| crystal | symmetry | system | functional | result |
|---|---|---|---|---|
| AsSb3Se2Te4 | No. 6 | - | PBE+D3(BJ) | heat of formation -0.12 eV per atom |
| LiGaTe2 | No. 166 | with the lattice vectors of InGaTe2 | PW91 | electronic density of states near the Fermi level (within about 0.2 eV) 0.473 states/eV per atom; ⟨vF⟩ 3.546 10⁵ m/s |